When a Cl atom (bonded to Nb; Cl-Nb 2.37 Å) of intact adsorbed NbCl5 on bare (0001) surface of α-Al2O3 (adsorbate coverage of 0.73 per nm²) is calculated with PBEsol ΔSCF on r2SCAN+rVV10 geometries (remark: not checked against measurements; at best metastable, as a reacted form is lower; less sure, as electrons probably drifted into a level that the hole pulls down), the ΔBE Cl 2p3/2 vs. gaseous NbCl5 reference averaged over 5 Cl atoms bonded to Nb is -2.44 eV.
When a Cl atom (bonded to W, and to Hf of the surface; one of 3 alike) of intact adsorbed WCl6 on hydroxylated monoclinic HfO2(-111), with 2.3 terminal OH and 2.3 bridging OH per nm² (coverage 0.76 per nm²) is calculated with HSE06 ΔSCF on r2SCAN+rVV10 geometries (remark: not checked against measurements; at best metastable, as a reacted form is lower; a bond of the surface opens), the Cl 2p3/2 binding energy minus that of Cl bonded to W in gaseous WCl6 is -1.73 eV.
We ran r2SCAN ΔSCF on r2SCAN+rVV10 geometries on a Cl atom (in CH3Cl2Si; bonded to Si, and to Ti of the surface; one of 2 alike) of reacted SiMeCl3 (split into CH3Cl2Si (on Ti) and Cl (on Ti)) on clean TiN(100) (adsorbate coverage of 0.86 per nm²) (remark: not checked against measurements; other products may be lower) and found that its core-level Cl 2p3/2 binding-energy shift (relative to Cl bonded to Si in gaseous SiMeCl3, after adding the adsorbate-free surface's work function) is -3.74 eV, its initial-state part of the Cl 2p3/2 shift (relative to Cl bonded to Si in gaseous SiMeCl3, after adding the adsorbate-free surface's work function) is -1.38 eV and its final-state (screening) part of the Cl 2p3/2 shift (relative to Cl bonded to Si in gaseous SiMeCl3, after adding the adsorbate-free surface's work function) is -2.36 eV.
We ran r2SCAN ΔSCF on r2SCAN+rVV10 geometries on a Cl atom (bonded to W, and to Mo of the surface; one of 2 alike) of intact adsorbed WCl5 on bare Mo(110) slab (adsorbate coverage of 0.89 per nm²) (remark: not checked against measurements; at best metastable, as a reacted form is lower) and found that its BE(Cl 2p3/2) + Φ(adsorbate-free surface) − BE(Cl 2p3/2, Cl bonded to H in HCl gas) is -4.01 eV, its Cl 2p3/2 BE shift, initial-state part (adsorbate-free surface WF added, reference: Cl bonded to H in gas-phase HCl) is 0.28 eV and its Cl 2p3/2 BE shift due to final-state effects, referenced to Cl bound to H in HCl vapor (WF of the adsorbate-free surface added to the BE) is -4.29 eV.
When a Cl atom (bonded to Si of the surface) of reacted GeCl4 (split into Cl3Ge (on Si) and Cl (on Si)) on silicon (100) surface (2×1) whose dimers each carry one hydrogen atom and one OH group, with all the groups on the same side of the row (adsorbate coverage of 0.85 per nm²) is calculated with PBEsol ΔSCF on r2SCAN+rVV10 geometries (remark: not checked against measurements; the surface is metastable, as it has a lower form; includes a rearrangement of the slab; other products may be lower), the Cl 2p3/2 binding energy minus that of Cl bonded to Ge in gaseous GeCl4 is -2.86 eV.
We ran PBEsol ΔSCF on r2SCAN+rVV10 geometries on a Cl atom (bonded to Mo, and to Ta of the surface; Cl-Mo 2.42 Å, Cl-surface Ta 2.40 Å) of intact adsorbed MoOCl4 on distorted, bare (100) slab of cubic TaN (adsorbate coverage of 0.65 per nm²) (remark: not checked against measurements; the thin slab distorts; the surface is metastable, as it has a lower form; partly dissociated, with a bond stretched by over 18%; the slab is probably too thin, so it may be 0.4 eV off; at best metastable, as a reacted form is lower) and found that its BE(Cl 2p3/2) + Φ(adsorbate-free surface) − BE(Cl 2p3/2, Cl bonded to Mo in MoOCl4 gas) is -2.95 eV.
We ran HSE06 ΔSCF on r2SCAN+rVV10 geometries on a Cl atom (bonded to Hf; Cl-Hf 2.34 Å; one of 2 alike) of intact adsorbed HfCl4 on a-SiO2 carrying 2.1 trimethylsilyloxy groups and 2.1 OH per square nanometre (adsorbate coverage of 0.69 per nm²) (remark: not checked against measurements; one small patch, and a learned potential made the glass; the surface is metastable, as it has a lower form) and found that its Cl 2p3/2 binding energy minus that of Cl bonded to Hf in gaseous HfCl4 is -2.52 eV.
We ran HSE06 ΔSCF on r2SCAN+rVV10 geometries on a Cl atom (bonded to 2 Zn of the surface) of reacted BCl3 (split into BCl2 (on O) and Cl (on Zn)) on fluorinated wurtzite ZnO(10-10) (F coverage 11.9 nm⁻²) (adsorbate coverage of 0.75 per nm²) (remark: not checked against measurements; the surface is metastable, as it has a lower form; other products may be lower) and found that its Cl 2p3/2 binding energy minus that of Cl bonded to B in gaseous BCl3 is -1.04 eV.